{"formula": "C12H13NO3S", "sg": "P2_1, No. 4", "xc": "r²SCAN+rVV10", "electron density of states mass [m_e]": 7.0, "effective density of conduction states at 300 K [per cm³]": 4.6e+20, "distance to the next conduction band [eV]": 0.00, "hole mass [m_e]": 21, "hole density of states mass [m_e]": 11, "effective density of valence states at 300 K [per cm³]": 9.3e+20}
{"formula": "Cs2CaYbBi2", "sg": "P-4m2, No. 115", "xc": "r²SCAN+rVV10", "electron density of states mass [m_e]": 0.36, "effective density of conduction states at 300 K [per cm³]": 5.4e+18, "distance to the next conduction band [eV]": 0.21, "distance to the next valence band [eV]": 0.00}
{"formula": "K3EuGe3O8(OH)2", "sg": "Pnma, No. 62", "xc": "r2SCAN", "electron density of states mass [m_e]": 7.2, "effective density of conduction states at 300 K [per cm³]": 4.9e+20, "distance to the next conduction band of its spin [eV]": 0.00, "distance to the conduction bottom of the other spin [eV]": 2.90, "hole mass [m_e]": 12, "hole density of states mass [m_e]": 8.8}
{"formula": "FrLiWO4", "sg": "I-4", "xc": "r²SCAN+U", "electron density of states mass [m_e]": 0.51, "effective density of conduction states at 300 K [per cm³]": 9.2e+18, "distance to the next conduction band [eV]": 0.85, "hole mass [m_e]": 5.3, "hole density of states mass [m_e]": 13, "effective density of valence states at 300 K [per cm³]": 1.2e+21}
{"formula": "Sr4AsPCl2", "sg": "P2/m", "xc": "r²SCAN+rVV10", "electron density of states mass [m_e]": 1.0, "effective density of conduction states at 300 K [per cm³]": 2.7e+19, "distance to the next conduction band [eV]": 0.00, "hole mass [m_e]": 2.1, "hole density of states mass [m_e]": 3.0, "effective density of valence states at 300 K [per cm³]": 1.3e+20}
{"formula": "K2NpSnSe4", "sg": "P2/m, No. 10", "xc": "r²SCAN+rVV10", "electron density of states mass [m_e]": 11, "effective density of conduction states at 300 K [per cm³]": 9.6e+20, "distance to the next conduction band of its spin [eV]": 0.00, "hole mass [m_e]": 0.82, "hole density of states mass [m_e]": 1.1, "effective density of valence states at 300 K [per cm³]": 3e+19}
{"formula": "SmCdB5O10", "sg": "P2_1/c, No. 14", "xc": "r2SCAN", "electron density of states mass [m_e]": 0.71, "effective density of conduction states at 300 K [per cm³]": 1.5e+19, "distance to the next conduction band [eV]": 0.71, "hole mass [m_e]": 10, "hole density of states mass [m_e]": 10, "effective density of valence states at 300 K [per cm³]": 8.2e+20}
{"formula": "Na4Ba2SrAs4", "sg": "Immm", "xc": "r²SCAN+rVV10", "electron density of states mass [m_e]": 1.4, "effective density of conduction states at 300 K [per cm³]": 4.1e+19, "distance to the next conduction band [eV]": 0.90, "hole mass [m_e]": 0.58, "hole density of states mass [m_e]": 0.78, "effective density of valence states at 300 K [per cm³]": 1.7e+19}
{"formula": "Ag3TaTe4", "sg": "P-43m", "xc": "r²SCAN+rVV10", "electron density of states mass [m_e]": 2.4, "effective density of conduction states at 300 K [per cm³]": 9.1e+19, "distance to the next conduction band [eV]": 0.35, "hole mass [m_e]": 0.58, "hole density of states mass [m_e]": 1.4, "effective density of valence states at 300 K [per cm³]": 4.2e+19}
{"formula": "Rb2PbHgF6", "sg": "Fm-3m", "xc": "r2SCAN", "electron density of states mass [m_e]": 1.5, "effective density of conduction states at 300 K [per cm³]": 4.4e+19, "distance to the next conduction band [eV]": 3.12, "hole mass [m_e]": 0.75, "hole density of states mass [m_e]": 2.2, "effective density of valence states at 300 K [per cm³]": 8.3e+19}
{"formula": "C14H8CuN6O2", "sg": "P-1", "xc": "r²SCAN+rVV10", "electron density of states mass [m_e]": 5.2, "effective density of conduction states at 300 K [per cm³]": 3e+20, "distance to the next conduction band of its spin [eV]": 0.00, "distance to the conduction bottom of the other spin [eV]": 0.04, "hole mass [m_e]": 7.2, "hole density of states mass [m_e]": 5.4}
{"formula": "LiTaSe3", "sg": "C2, No. 5", "xc": "r2SCAN", "electron density of states mass [m_e]": 1.4, "effective density of conduction states at 300 K [per cm³]": 4.3e+19, "distance to the next conduction band [eV]": 0.18, "hole mass [m_e]": 1.1, "hole density of states mass [m_e]": 4.0, "effective density of valence states at 300 K [per cm³]": 2e+20}
{"formula": "C12H7ClFN3", "sg": "P-1", "xc": "r²SCAN+rVV10", "electron density of states mass [m_e]": 8.7, "effective density of conduction states at 300 K [per cm³]": 6.4e+20, "distance to the next conduction band [eV]": 0.11, "hole mass [m_e]": 30, "hole density of states mass [m_e]": 12, "effective density of valence states at 300 K [per cm³]": 1.1e+21}
{"formula": "Pb3Y2Sn3S12", "sg": "Pmc2_1, No. 26", "xc": "r2SCAN", "electron density of states mass [m_e]": 0.41, "effective density of conduction states at 300 K [per cm³]": 6.6e+18, "distance to the next conduction band [eV]": 0.35, "hole mass [m_e]": 1.3, "hole density of states mass [m_e]": 1.9, "effective density of valence states at 300 K [per cm³]": 6.6e+19}
{"formula": "Mg2Ga2Se5", "sg": "P-3m1, No. 164", "xc": "r²SCAN+rVV10", "electron density of states mass [m_e]": 0.16, "effective density of conduction states at 300 K [per cm³]": 1.6e+18, "distance to the next conduction band [eV]": 0.56, "hole mass [m_e]": 1.8, "hole density of states mass [m_e]": 4.4, "effective density of valence states at 300 K [per cm³]": 2.4e+20}
{"formula": "C22H20CoN6O10", "sg": "P-1, No. 2", "xc": "r²SCAN+rVV10", "electron density of states mass [m_e]": 2.4, "effective density of conduction states at 300 K [per cm³]": 9.4e+19, "distance to the next conduction band of its spin [eV]": 0.34, "distance to the conduction bottom of the other spin [eV]": 0.00, "hole mass [m_e]": 35, "hole density of states mass [m_e]": 8.4}
{"formula": "C4H9NO", "sg": "P2_1/c, No. 14", "xc": "r²SCAN+rVV10", "electron density of states mass [m_e]": 3.9, "effective density of conduction states at 300 K [per cm³]": 1.9e+20, "distance to the next conduction band [eV]": 0.11, "hole mass [m_e]": 26, "hole density of states mass [m_e]": 19, "effective density of valence states at 300 K [per cm³]": 2.1e+21}
{"formula": "K3CuTe2", "sg": "R-3c", "xc": "r²SCAN+rVV10", "electron density of states mass [m_e]": 0.35, "effective density of conduction states at 300 K [per cm³]": 5.1e+18, "distance to the next conduction band [eV]": 0.60, "hole mass [m_e]": 3.6, "hole density of states mass [m_e]": 7.4, "effective density of valence states at 300 K [per cm³]": 5.1e+20}
{"formula": "Na2TlMnCl8", "sg": "P-1", "xc": "r²SCAN+U+rVV10", "electron density of states mass [m_e]": 9.2, "effective density of conduction states at 300 K [per cm³]": 7e+20, "distance to the next conduction band of its spin [eV]": 1.08, "distance to the conduction bottom of the other spin [eV]": 1.02, "hole mass [m_e]": 4.4, "hole density of states mass [m_e]": 4.1}
{"formula": "SrCuN", "sg": "Pnma, No. 62", "xc": "r2SCAN", "electron density of states mass [m_e]": 0.30, "effective density of conduction states at 300 K [per cm³]": 4e+18, "distance to the next conduction band [eV]": 0.39, "hole mass [m_e]": 2.6, "hole density of states mass [m_e]": 2.6, "effective density of valence states at 300 K [per cm³]": 1.1e+20}
{"formula": "Rb2CoCrSe4", "sg": "Fddd, No. 70", "xc": "r²SCAN+rVV10", "electron density of states mass [m_e]": 4.6, "effective density of conduction states at 300 K [per cm³]": 2.5e+20, "distance to the next conduction band of its spin [eV]": 0.05, "hole mass [m_e]": 3.0, "hole density of states mass [m_e]": 6.8, "effective density of valence states at 300 K [per cm³]": 4.4e+20}
{"formula": "CsCrP2OS6", "sg": "C2, No. 5", "xc": "r²SCAN+rVV10", "electron density of states mass [m_e]": 5.8, "effective density of conduction states at 300 K [per cm³]": 3.5e+20, "distance to the next conduction band of its spin [eV]": 1.01, "distance to the conduction bottom of the other spin [eV]": 1.29, "hole mass [m_e]": 2.2, "hole density of states mass [m_e]": 2.1}
{"formula": "Rb2Y2PaS6", "sg": "C2/m, No. 12", "xc": "r²SCAN+rVV10", "electron density of states mass [m_e]": 1.9, "effective density of conduction states at 300 K [per cm³]": 6.5e+19, "distance to the next conduction band of its spin [eV]": 0.03, "distance to the conduction bottom of the other spin [eV]": 0.10, "hole density of states mass [m_e]": 11, "effective density of valence states at 300 K [per cm³]": 9.1e+20}
{"formula": "C6H16Cu2N2O12", "sg": "P-1", "xc": "r²SCAN+rVV10", "electron density of states mass [m_e]": 20, "effective density of conduction states at 300 K [per cm³]": 2.2e+21, "distance to the next conduction band of its spin [eV]": 1.46, "hole mass [m_e]": 34, "hole density of states mass [m_e]": 21, "effective density of valence states at 300 K [per cm³]": 2.3e+21}
{"formula": "LiNi(CO3)(SO4)", "sg": "P2_1, No. 4", "xc": "r²SCAN+U", "electron density of states mass [m_e]": 24, "effective density of conduction states at 300 K [per cm³]": 2.9e+21, "distance to the next conduction band of its spin [eV]": 0.00, "hole mass [m_e]": 4.2, "hole density of states mass [m_e]": 7.6, "effective density of valence states at 300 K [per cm³]": 5.3e+20}
{"formula": "RbTlSnBr4", "sg": "I4mm, No. 107", "xc": "r²SCAN+rVV10", "electron density of states mass [m_e]": 1.1, "effective density of conduction states at 300 K [per cm³]": 3e+19, "distance to the next conduction band [eV]": 0.00, "hole mass [m_e]": 0.15, "hole density of states mass [m_e]": 0.58, "effective density of valence states at 300 K [per cm³]": 1.1e+19}
{"formula": "RbGaS2", "sg": "C2/c, No. 15", "xc": "r²SCAN+rVV10", "electron density of states mass [m_e]": 0.33, "effective density of conduction states at 300 K [per cm³]": 4.7e+18, "distance to the next conduction band [eV]": 0.28, "hole mass [m_e]": 1.8, "hole density of states mass [m_e]": 3.4, "effective density of valence states at 300 K [per cm³]": 1.6e+20}
{"formula": "Mg3Ta2O8", "sg": "Cmce, No. 64", "xc": "r2SCAN", "electron density of states mass [m_e]": 0.51, "effective density of conduction states at 300 K [per cm³]": 9.1e+18, "distance to the next conduction band [eV]": 0.37, "hole mass [m_e]": 6.2, "hole density of states mass [m_e]": 9.0, "effective density of valence states at 300 K [per cm³]": 6.7e+20}
{"formula": "Na5AgO4", "sg": "C2/m, No. 12", "xc": "r2SCAN", "electron density of states mass [m_e]": 1.8, "effective density of conduction states at 300 K [per cm³]": 6.2e+19, "distance to the next conduction band [eV]": 2.57, "hole mass [m_e]": 10, "hole density of states mass [m_e]": 18, "effective density of valence states at 300 K [per cm³]": 1.9e+21}
{"formula": "Ta4Ni5Sn5", "sg": "I-4", "xc": "r2SCAN", "electron density of states mass [m_e]": 1.6, "effective density of conduction states at 300 K [per cm³]": 4.9e+19, "distance to the next conduction band [eV]": 0.10, "hole mass [m_e]": 1.7, "hole density of states mass [m_e]": 4.2, "effective density of valence states at 300 K [per cm³]": 2.1e+20}
{"formula": "NaLi2PuCl8", "sg": "P-1", "xc": "r²SCAN+rVV10", "electron density of states mass [m_e]": 23, "effective density of conduction states at 300 K [per cm³]": 2.8e+21, "distance to the next conduction band of its spin [eV]": 0.15, "distance to the conduction bottom of the other spin [eV]": 0.59, "hole mass [m_e]": 11, "hole density of states mass [m_e]": 7.6}
{"formula": "C8H12ClCu", "sg": "P-1, No. 2", "xc": "r²SCAN+rVV10", "electron density of states mass [m_e]": 4.6, "effective density of conduction states at 300 K [per cm³]": 2.5e+20, "distance to the next conduction band [eV]": 0.23, "hole mass [m_e]": 29, "hole density of states mass [m_e]": 12, "effective density of valence states at 300 K [per cm³]": 1.1e+21}